Simulation summary

Calculations on Mo$_{Hf}$ in monoclinic hafnia (net spin 1 μB at charge +1 and 2 μB at charge 0) with r²SCAN (remark: the host also self-traps holes; such energies were too low in their lab check) yield a vertical emission energy for recombination of a valence band hole with the defect in charge state 0 of 1.13 eV and an E$_{abs}$ for hole photoemission to the valence band from q = +1 (vertical) of 2.97 eV.
Calculations on interstitial Ir in 4H-SiC [P63mc] (net spin 0 μB at charge +3 and 1 μB at charge +2) with HSE06 (remark: one charge is never the lowest (negative U); such energies were too low in their lab check) yield a vertical emission energy for radiative capture of an electron by the defect in charge state +3 of 1.50 eV, a vertical absorption energy for exciting an electron from the defect at charge +2 to the conduction band of 2.36 eV, a vertical emission energy for recombination of a valence band hole with the defect in charge state +2 of 0.78 eV and an E$_{abs}$ for hole photoemission to the valence band from q = +3 (vertical) of 1.64 eV.
With DD-r2SCAN, we obtain for N$_{i}$ in gallium nitride (GaN) (net spin 1 μB at charge +2 and 2 μB at charge +1) (remark: such values missed their lab check) a vertical emission energy for radiative capture of an electron by the defect in charge state +2 of 2.13 eV and an E$_{abs}$ for hole photoemission to the valence band from q = +2 (vertical) of 1.56 eV.
With DD-r2SCAN, we obtain for interstitial B in diamond cubic Si [Fd-3m] (net spin 1 μB at charge 0 and 0 μB at charge -1) (remark: one charge is never the lowest (negative U); such values missed their lab check) a vertical emission energy for radiative capture of an electron by the defect in charge state 0 of 0.12 eV, a vertical absorption energy for exciting an electron from the defect at charge -1 to the conduction band of 0.59 eV, a vertical emission energy for recombination of a valence band hole with the defect in charge state -1 of 0.56 eV and an E$_{abs}$ for hole photoemission to the valence band from q = 0 (vertical) of 1.03 eV.
With r²SCAN, we obtain for W$_{Zr}$ in baddeleyite (zirconium dioxide) (net spin 1 μB at charge +1 and 2 μB at charge 0) (remark: such energies were too low in their lab check) a vertical emission energy for radiative capture of an electron by the defect in charge state +1 of 0.44 eV and a vertical absorption energy for exciting an electron from the defect at charge 0 to the conduction band of 2.14 eV.
With DD-r2SCAN, we obtain for Vac$_{O}$ in bixbyite indium(III) oxide [#206] (net spin 0 μB at charge +2 and 1 μB at charge +1) (remark: the host also self-traps holes; such values missed their lab check) a vertical emission energy for recombination of a valence band hole with the defect in charge state +1 of 2.33 eV.
Calculations on C$_{i}$ in germanium (Ge) (net spin 1 μB at charge +1 and 0 μB at charge 0) with HISS (remark: the spin is unsure; such values missed their lab check) yield a vertical emission energy for radiative capture of an electron by the defect in charge state +1 of 0.40 eV, a vertical absorption energy for exciting an electron from the defect at charge 0 to the conduction band of 0.69 eV, a vertical emission energy for recombination of a valence band hole with the defect in charge state 0 of 0.37 eV and an E$_{abs}$ for hole photoemission to the valence band from q = +1 (vertical) of 0.66 eV.
Calculations on H$_{i}$ in hexagonal lanthana [#164] (net spin 0 μB at charge +1 and 1 μB at charge 0) with HSE06 (remark: one charge is never the lowest (negative U); the host also self-traps holes; such energies were too low in their lab check) yield a vertical emission energy for recombination of a valence band hole with the defect in charge state 0 of 3.77 eV.
With DD-r2SCAN, we obtain for a vacancy of O next to a vacancy of O in beta-Ga2O3 [C2/m] (on the O site with 3 Ga neighbours at a mean 1.91 Å and the O site with 3 Ga neighbours at a mean 1.87 Å, net spin 1 μB at charge +1 and 0 μB at charge 0, in a metastable form at charge 0) (remark: one charge is never the lowest (negative U); such values missed their lab check) a vertical emission energy for radiative capture of an electron by the defect in charge state +1 of 0.22 eV and a vertical absorption energy for exciting an electron from the defect at charge 0 to the conduction band of 3.09 eV.
With HISS, we obtain for P$_{O}$ in magnesium oxide (MgO) (net spin 0 μB at charge +3 and 1 μB at charge +2) (remark: it has rearranged away from the named sites; a lower electronic state was found; one charge is never the lowest (negative U); such values missed their lab check) a vertical emission energy for radiative capture of an electron by the defect in charge state +3 of 1.53 eV and an E$_{abs}$ for hole photoemission to the valence band from q = +3 (vertical) of 6.28 eV.
Calculations on O$_{i}$ in α-aluminum oxide (net spin 2 μB at charge +2 and 1 μB at charge +1) with r²SCAN (remark: the same atoms are lower as another defect; the spin is unsure; one charge would lose its carrier to a band; such energies were too low in their lab check) yield a vertical emission energy for radiative capture of an electron by the defect in charge state +2 of 6.50 eV and an E$_{abs}$ for hole photoemission to the valence band from q = +2 (vertical) of 0.65 eV.
Calculations on Se$_{N}$ in beta-silicon nitride (on the N site with 3 Si neighbours at a mean 1.73 Å, net spin 1 μB at charge 0 and 0 μB at charge -1) with DD-r2SCAN (remark: one charge is never the lowest (negative U); such values missed their lab check) yield a vertical emission energy for radiative capture of an electron by the defect in charge state 0 of 1.20 eV, a vertical absorption energy for exciting an electron from the defect at charge -1 to the conduction band of 3.94 eV, a vertical emission energy for recombination of a valence band hole with the defect in charge state -1 of 3.01 eV and an E$_{abs}$ for hole photoemission to the valence band from q = 0 (vertical) of 5.75 eV.
With DD-r2SCAN, we obtain for Au$_{Si}$ in quartz (silica) [#154] (net spin 1 μB at charge -2 and 0 μB at charge -3, in a metastable form at charge -2) (remark: an unsure charge correction; such values missed their lab check) a vertical emission energy for radiative capture of an electron by the defect in charge state -2 of 0.44 eV, a vertical absorption energy for exciting an electron from the defect at charge -3 to the conduction band of 3.61 eV, a vertical emission energy for recombination of a valence band hole with the defect in charge state -3 of 6.97 eV and an E$_{abs}$ for hole photoemission to the valence band from q = -2 (vertical) of 10.14 eV.
Calculations on Ni$_{Si}$ in zinc-blende Si$_{0.5}$Ge$_{0.5}$ (an ordered alloy, net spin 1 μB at charge -1 and 2 μB at charge -2) with DD-r2SCAN (remark: the spin is unsure; such values missed their lab check) yield a vertical emission energy for radiative capture of an electron by the defect in charge state -1 of 0.31 eV, a vertical absorption energy for exciting an electron from the defect at charge -2 to the conduction band of 0.48 eV, a vertical emission energy for recombination of a valence band hole with the defect in charge state -2 of 0.62 eV and an E$_{abs}$ for hole photoemission to the valence band from q = -1 (vertical) of 0.79 eV.
Calculations on N on O's site in wurtzite ZnO [P63mc] (net spin 2 μB at charge +3 and 1 μB at charge +2) with DD-r2SCAN (remark: one charge is never the lowest (negative U); such values missed their lab check) yield a vertical emission energy for radiative capture of an electron by the defect in charge state +3 of 0.62 eV, a vertical absorption energy for exciting an electron from the defect at charge +2 to the conduction band of 3.33 eV and an E$_{abs}$ for hole photoemission to the valence band from q = +3 (vertical) of 2.73 eV.
Calculations on the Vac$_{Al}$–Be$_{Al}$ pair in aluminum nitride (AlN) (net spin 0 μB at charge 0 and 1 μB at charge -1) with HSE06 (remark: the spin is unsure; may be a broken-symmetry spin state; such energies were too low in their lab check) yield a vertical emission energy for radiative capture of an electron by the defect in charge state 0 of 3.52 eV, a vertical absorption energy for exciting an electron from the defect at charge -1 to the conduction band of 4.76 eV, a vertical emission energy for recombination of a valence band hole with the defect in charge state -1 of 0.84 eV and an E$_{abs}$ for hole photoemission to the valence band from q = 0 (vertical) of 2.07 eV.